Simulation summary

DFT-HSE06 gives a Sn dopant on a Zn site in wurtzite ZnO (charge +1, spin 1/2, about C3v symmetry, nucleus: O with 4 Zn at 1.97 to 2.02 Å, 3.17 Å from the atom with the most spin) (remark: probably depends on the cell's size) a ¹⁷O principal hyperfine coupling constant (smallest in magnitude) of -29.4 MHz, a ¹⁷O HFC principal value Aii (second largest in magnitude) of -29.4 MHz, a largest-magnitude principal value of the ¹⁷O hyperfine tensor of -33.9 MHz and a core correction A1c to the ¹⁷O Fermi-contact hyperfine coupling of 0.39 MHz.
B3LYP-D4/C-PCM with no outer waters predicts that aqueous [Ga(C3H3O4)(H2O)5]²⁺ (octahedral, singlet, ligand bound by 1 carboxyl O, protonated at carboxyl O; ligand, in any protonation state: malonate) has a d(Ga–O_carboxyl) of 1.931 Å, a d_min(Ga–OH2) of 1.996 Å and a largest Ga–Ow bond distance of 2.017 Å.
B2GP-PLYP-D3(BJ)//ωB97X-D3(BJ) predicts that the gas-phase dissociative ionization e⁻ + SiMe3(NCO) → SiMe3 + NCO⁺ + 2 e⁻ (remark: not checked against measurements) has a thermodynamic threshold energy at 0 K of 17.17 eV.
RPBE//rev-vdW-DF2 gives CH3C(CH)O(a) → CH3C(C)O(a) + H(a) on the Co(0001) facet a forward barrier Ea,fwd, referenced to the adsorbed reactant of 0.64 eV.
RPBE on r2SCAN geometries gives Rh diffusion by exchange with a vacancy in orthorhombic TiSi2 (No. 70) (on Ti's site, paired with a vacancy of Ti, axes a < b < c, rich limits set by the pure elements or spontaneous vacancies, ignoring other compounds) (remark: the same calculation in r2SCAN missed its lab check; an upper bound; diffusion in real samples may be far faster) a Q with thermal equilibrium vacancies (Ti-rich limit) of 7.19 eV and a Q with thermal equilibrium vacancies (Si-rich limit) of 5.64 eV.
DFT (LDA) predicts that hexagonal wurtzite Al0.75Sc0.25N having Ca on 6.25% of its cation sites and compensating vacancies on 2.08% of its N sites (stress-free, one quasi-random Al33Sc12Ca3N47 cell, uniform polarization reversal through the layered hexagonal structure) (remark: not checked against measurements) has an energy barrier for polarization reversal of 54.3 meV per formula unit, a ΔE(reversed − initial), same dopant site occupancy of 17.0 meV per formula unit and a spontaneous polarisation along c, taken as half the switched charge of 100.1 μC/cm².
ωB97M-V//ωB97X-D3(BJ) predicts that the gas-phase dissociative ionization e⁻ + HMe-amd → CH3NC(CH3)NH⁺ (rearranged) + CH3 + 2 e⁻ (parent molecule: N,N'-dimethylacetamidine) has a thermodynamic threshold energy at 0 K of 9.67 eV.
B2GP-PLYP-D3(BJ)//ωB97X-D3(BJ) predicts that the gas-phase dissociation Sn(tBu) → Sn + tBu (remark: not checked against measurements; an atom's spin-orbit lowering may be too small) has a bond dissociation energy at 0 K of 1.82 eV.
rev-vdW-DF2 predicts that CHCHCH adsorbed on the (10-12) facet of TaSi2 with Si as the terminating layer (remark: this method missed its lab check) has a ΔE_form (ref. CH4(g) and H2(g)) of 2.34 eV.
r2SCAN-D4//ωB97X-D3(BJ) predicts that the gas-phase dissociation HfCl2(OtBu) → HfCl(OtBu) + Cl (remark: not checked against measurements; the spin-orbit correction may lower a closed shell slightly too much) has a bond dissociation energy at 0 K of 5.44 eV.
DFT-HSE06 gives Ir on Si's site in α-quartz SiO2 (P3221) (charge 0, spin 3/2, about C1 symmetry, nucleus: Si with 4 O at 1.61 to 1.62 Å, 3.18 Å from the atom with the most spin) (remark: the isotropic part lacks core polarization) a ²⁹Si isotropic hyperfine coupling constant of -2.83 MHz and a ²⁹Si anisotropic hyperfine parameter b (with A∥ = a + 2b) of -0.77 MHz.
LAK gives H replacing O in the TiN(001)/m-HfO2(010)/TiN(001) MIM stack (1.8 Å from the electrode's outer plane at interface 1, at a site bonded to 3 Hf + 1 Ti, 9.4×10¹³ per cm²) (remark: one site in one model; only its sign was checked against measurements) an electron injection barrier shift (positive = EWF increase) of -0.25 eV.
PBE0-D3(BJ) gives the gas-phase reaction SiCl3OC(CH3)(CHC(CH3)(O)) → CH3CCC(CH3)O + SiCl3OH (remark: not checked against measurements) a ΔH_rxn at 298 K of 159.5 kJ mol⁻¹ and a molar reaction entropy at 298 K, 1 bar of 223 J/(mol K).
harmonic transition-state theory on RPBE//rev-vdW-DF2 gives the reaction RhCl(PF3)2* + H* → Rh(PF3)2* + HCl* on Al/Rh-terminated RhAl(110) (remark: only an estimate, as no saddle converged) a common logarithm of the rate constant of the forward reaction in s⁻¹ per site, at 200 °C and unit coverages of 7.0, a common logarithm of the rate constant of the forward reaction in s⁻¹ per site, at 300 °C and unit coverages of 8.1, a common logarithm of the rate constant of the forward reaction in s⁻¹ per site, at 400 °C and unit coverages of 8.9 and a common logarithm of the rate constant of the back reaction in s⁻¹ per site, at 300 °C and unit coverages of 9.6.
rev-vdW-DF2 gives subsurface interstitial O under the stepped Ru(10-15) surface (1.0 O atoms/nm², most stable site 2.15 to 4.3 Å deep) a maximum displacement of the host atoms of 0.33 Å and a host-lattice strain energy of 2.09 eV.
r2SCAN-D4//ωB97X-D3(BJ) gives the gas-phase dissociative ionization e⁻ + AlH → Al⁺ + H + 2 e⁻ (remark: not checked against measurements) a thermodynamic threshold energy at 0 K of 9.06 eV.
scalar-relativistic r2SCAN gives a free pair of neutral manganese and tungsten atoms (lowest electronic state found) a highest occupied molecular orbital energy at a separation of 1.3 Å of -3.46 eV, a highest occupied molecular orbital energy at a separation of 1.4 Å of -3.44 eV, a highest occupied molecular orbital energy at a separation of 1.5 Å of -3.45 eV, a highest occupied molecular orbital energy at a separation of 1.6 Å of -3.48 eV, a highest occupied molecular orbital energy at a separation of 1.8 Å of -3.76 eV and a highest occupied molecular orbital energy at a separation of 2 Å of -3.81 eV.
HSE06 on r2SCAN+rVV10 geometries predicts that a vacuum-separated HfO2 (100) slab containing 6 cation planes and constructed from the non-centrosymmetric orthorhombic structure (space group Pca2_1) (polar axis c, with 1 × (3 O replaced by 2 N) on each face per 25 Å² cell) (remark: this method missed its lab check; the k-mesh can miss a band edge) has an IP (bulk VBM, average of both sides) of 8.59 eV.
DFT-r2SCAN predicts that an O atom (neighbours Ga at 1.88 Å (which has 4 O), Ga at 1.89 Å (4 O), Ga at 2.01 Å (4 O); 2.16 Å from the defect) at an O vacancy holding one H (charge +1; as H on metal; the missing O was bonded to 2 In and 2 Ga; nearest metals Ga at 1.8 Å, In at 2.1 Å, Ga at 2.3 Å, In at 2.5 Å and In at 3.6 Å) in melt-quenched amorphous InGaZnO4 (quench rate 270 K/ps) (remark: such values missed their lab check; a learned potential made the glass) has a ¹⁷O quadrupolar coupling constant C_Q of 5.72 MHz and a quadrupolar asymmetry of 0.38.
RPBE//rev-vdW-DF2 predicts that the CH2NH* fragmentation step giving CH2* + NH* on an Ir(111) slab (remark: not checked against measurements) has a reaction energy with each species adsorbed separately of -0.04 eV.
rev-vdW-DF2 predicts that the dissociation of adsorbed SiHCl3 into adsorbed SiCl3 and H on the Ni/Si-terminated NiSi(111) surface (remark: not checked against measurements) has a reaction energy with each species adsorbed separately of -1.32 eV.
RPBE//rev-vdW-DF2 predicts that CNH2(a) → CNH(a) + H(a) on the Mo(321) facet has a forward barrier Ea,fwd, referenced to the adsorbed reactant of 0.99 eV.
r2SCAN+rVV10 predicts that the reaction SiH3CH3(g) → SiH2CH3* + H* (dissociative adsorption; SiH2CH3 goes to the Ge atom and H to the Si atom) at neighbouring atoms of two dimers in one row (bare Si and bare Ge) on clean Si(001)-(2×1) surface (2.36 nm² cell) (remark: not checked against measurements; a state with two lone dangling bonds may have a lower, spin-polarized form) has an energy change on going from the separated reactants to the product of -1.94 eV.
DFT-HSE06 gives a Cl dopant on an O site in monoclinic ZrO2 (No. 14) (in its lowest form at each charge) (remark: the supercell may bias an open shell's anisotropy; not checked against measurements) a strain derivative of the formation energy in charge state 0 under tensile biaxial strain in the (001) plane of -236 meV/% and a strain coefficient of the formation energy for uniaxial stress along [100], tension positive, charge state q = 0 of -23 meV/%.